Calculated properties

HSE06 hybrid DFT run on tetragonal CsK₄CuO₂Se [P4/mmm, tetragonal], under uniaxial strain of -0.75% in the [001] direction finished: computed band gap = 2.57 eV
optB86b-vdW run on monoclinic BaAu₂Sb₂ [P2₁/m, monoclinic] finished: computed band gap = 0.00 eV
GW (G₀W₀@PBE) run on rhombohedral Ba₂TlIO₆ [R-3, rhombohedral] finished: computed band gap = 3.54 eV
GGA-PBEsol run on orthorhombic PdNi₃Si₄ [Amm2, orthorhombic], under biaxial strain of +2% in the (100) plane, other dimensions fixed finished: computed band gap = 0.00 eV
HSE12s run on Pb2SnS3 [Immm], +1.5% biaxial strain in the (010) plane, other dimensions held finished: computed band gap = 0.39 eV
HSE06 hybrid DFT run on cubic NaCaAs [F-43m, cubic] finished: computed band gap = 2.34 eV
BEEF-vdW run on hexagonal VTaCN [P-6m2, hexagonal] finished: computed band gap = 0.00 eV
GW (G₀W₀@r2SCAN) run on monoclinic Cu₃AlGa₂O₆ [C2/m, monoclinic] finished: computed band gap = 2.71 eV
r2SCAN meta-GGA run on Ge5SSe2Te2 [R3m] finished: computed band gap = 0.29 eV
r2SCAN+SOC run on tetragonal LaY₄ [I4/m, tetragonal] finished: computed band gap = 0.00 eV
rev-vdW-DF2 run on monoclinic GeSeTe [C2/m, monoclinic] finished: computed band gap = 0.00 eV
HSE06 hybrid DFT run on RaAu2F6 [Immm] finished: computed band gap = 0.00 eV
rev-vdW-DF2 run on tetragonal CaIrSn₃ [I4mm, tetragonal] finished: computed band gap = 0.00 eV
HSE06 hybrid DFT run on 2H-molybdenum(IV) telluride [P6₃/mmc, hexagonal], under uniaxial strain of -1% in the [11-20] direction finished: computed band gap = 1.21 eV [measured: unstrained MoTe2 (2H, P63/mmc): band gap 1.0 eV (indirect, bulk)]
HSE12s run on monoclinic B₄N₂AsP [Pm, monoclinic] (remark: doubtful) finished: computed band gap = 0.47 eV
HSE06 hybrid DFT run on trigonal Cd₅HgSe₄Te₂ [P3m1, trigonal], under uniaxial strain of +1.5% in the [11-20] direction finished: computed band gap = 0.51 eV